DFT results

According to r2SCAN-D4//ωB97X-D3(BJ), the gas-phase dissociation BH2Me → BHMe + H (remark: not checked against measurements) has a bond strength (BDE, 0 K) of 4.22 eV. At the B2GP-PLYP-D3(BJ)//ωB97X-D3(BJ) level, the gas-phase dissociation Hf(CH2Ph)Cl3 → HfCl3 + CH2Ph (remark: not checked against measurements; spin-contaminated) shows a bond strength (BDE, 0 K) of 3.27 eV.